{"formula": "monoclinic Mg2CdZnS4", "sg": "Cm", "xc": "DFT (PBEsol)", "electron effective mass m* [m₀]": 0.21}
{"formula": "MnNi3Ga2", "sg": "P-3m1", "case": "-0.75% biaxial strain in the (0001) plane", "xc": "DFT-LDA", "DOS within ~0.2 eV of E_F [states/eV per atom]": 0.597, "spin polarization near the Fermi level [%]": -25.70, "largest local spin magnetic moment μ_spin [μ_B]": 3.300}
{"formula": "MnS2", "sg": "P-3m1", "experiment": "MnS2 (pyrite, Pa-3): ordered moment = 5 μB (for Mn)", "xc": "LAK", "largest local spin magnetic moment μ_spin [μ_B]": 3.213}
{"formula": "In2HgTe2", "sg": "P21/m", "xc": "DFT (PBEsol)", "remark": "without LO-TO splitting", "highest optical phonon frequency at Γ [cm^-1]": 122}
{"formula": "monoclinic ordered InP0.5As0.5", "sg": "P21/m", "xc": "DFT-LDA", "enthalpy of formation [eV/atom]": -0.10}
{"formula": "NaSrAt3", "sg": "P63/mmc", "case": "at 3 GPa", "xc": "rev-vdW-DF2", "mean atomic volume [Å³ per atom]": 43.3}
{"formula": "LaEr2Al", "sg": "P4/mmm", "xc": "DFT (PBEsol)", "remark": "doubtful", "enthalpy of formation [eV/atom]": -0.23}
{"formula": "monoclinic Cu2CdSiS2Te2", "sg": "C2", "xc": "BEEF-vdW", "remark": "without LO-TO splitting", "highest optical phonon frequency at Γ [cm^-1]": 443}
{"formula": "rhombohedral InGa3AlN5", "sg": "R3m", "case": "under biaxial strain of +1.6% in the (0001) plane", "xc": "HSE06 hybrid DFT", "calculated VBM–CBM gap [eV]": 1.96}
{"formula": "Cd3Sc3P3SeS2", "sg": "Cm", "xc": "HSE06 hybrid DFT", "average nearest-neighbor distance at the 4-coordinate P site [Å]": 2.545}
{"formula": "Ca3W2As6", "sg": "I4/mmm", "xc": "MS0", "DOS within ~0.4 eV of E_F [states/eV per atom]": 0.539}
{"formula": "cubic Be4SO3", "sg": "P-43m", "xc": "DFT-LDA", "calculated VBM–CBM gap [eV]": 2.90}
{"formula": "monoclinic Ba2Sr2Ag4Sb3As", "sg": "Cm", "xc": "r2SCAN meta-GGA", "remark": "doubtful: the gap is so narrow that the bands may be inverted", "electron effective mass m* [m₀]": 0.28}
{"formula": "tetragonal Zn4S2SeTe", "sg": "I-42m", "xc": "TASK", "calculated min. direct gap [eV]": 2.770}
{"formula": "Zr3BC3", "sg": "P4/mmm", "xc": "PET-OMAD-S (machine-learned potential)", "remark": "without LO-TO splitting", "highest optical phonon frequency at Γ [cm^-1]": 1264}
{"formula": "monoclinic GdNbO4", "sg": "P2/c", "xc": "HSE06 hybrid DFT", "remark": "without LO-TO splitting", "highest optical phonon frequency at Γ [cm^-1]": 819}
{"formula": "η-AuSn4", "sg": "Ccce", "case": "under biaxial strain of -1.6% in the (010) plane", "xc": "AM05", "remark": "doubtful", "strain-induced change in total energy [meV atom⁻¹]": 3.601}
{"formula": "BiAs3S6", "sg": "Pmc21", "xc": "vdW-DF-cx", "remark": "doubtful: it includes the strain energy of another functional's geometry", "ΔE_mix vs. Pnma As2S3 and Pnma Bi2S3 [meV atom⁻¹]": 23.60}
{"formula": "Ba2SrPbTe2S2", "sg": "P2/m", "xc": "PET-MAD-S 1.6 (machine-learned potential)", "mean atomic volume [Å³ per atom]": 35.1}
{"formula": "tetragonal Ir2ZnGe", "sg": "P4/mmm", "xc": "HSE06 hybrid DFT", "lowest optical-branch frequency at the BZ center (negative for an imaginary mode) [cm^-1]": 80.24}
{"formula": "Rb2NaRhI6", "sg": "P-3m1", "xc": "TASK", "remark": "doubtful", "directional harmonic mean hole mass ⟨1/m_h*⟩⁻¹ [m₀]": 4.280}
{"formula": "rhombohedral Li2CdSnBr6", "sg": "R3", "case": "under biaxial strain of +1.5% in the (10-10) plane", "xc": "MACE-MPA-0 (machine-learned potential)", "strain-induced change in total energy [meV atom⁻¹]": 1.399, "mean in-plane normal stress in the tension-positive convention [GPa]": 0.507}
{"formula": "monoclinic Li2YScS4", "sg": "P2/m", "xc": "HSE06 hybrid DFT", "calculated VBM–CBM gap [eV]": 2.66}
{"formula": "Sc2AlN3", "sg": "C2/c", "xc": "evGW0@r²SCAN", "calculated VBM–CBM gap [eV]": 1.67}
{"formula": "HfCuAl", "sg": "P4/nmm", "xc": "HSE06 hybrid DFT", "lowest optical-branch frequency at the BZ center (negative for an imaginary mode) [cm^-1]": 74.13}
{"formula": "monoclinic Cs2Rb3KAt6", "sg": "Cm", "xc": "r2SCAN meta-GGA", "directional harmonic mean hole mass ⟨1/m_h*⟩⁻¹ [m₀]": 1.053, "ΔE_mix vs. P-3m1 CsK2At3 and P-3m1 CsRb2At3 [meV atom⁻¹]": 0.935}
{"formula": "trigonal HfZrTiS6", "sg": "P312", "xc": "HSE06+D3(BJ)", "second-order elastic constant C13 [GPa]": 11.25, "second-order elastic constant C33 [GPa]": 58.26, "second-order elastic constant C44 [GPa]": 16.84, "ν (Hill average)": 0.210}
{"formula": "orthorhombic RbCN", "sg": "Pmmn", "xc": "DFT (PBEsol)", "calculated VBM–CBM gap [eV]": 5.00}
{"formula": "In4P3As", "sg": "Pmm2", "xc": "AM05", "remark": "doubtful: it includes the strain energy of another functional's geometry", "enthalpy of formation [eV/atom]": -0.21}
{"formula": "tetragonal Ta4AlGe", "sg": "I422", "xc": "r2SCAN meta-GGA", "lowest optical-branch frequency at the BZ center (negative for an imaginary mode) [cm^-1]": 97.16}
{"formula": "monoclinic InGaSe3", "sg": "Cc", "xc": "DFT (PBEsol)", "enthalpy of formation [eV/atom]": -0.52}
{"formula": "monoclinic Sc6SbAs3Se2", "sg": "C2", "xc": "r²SCAN+SOC", "mean atomic volume [Å³ per atom]": 21.3}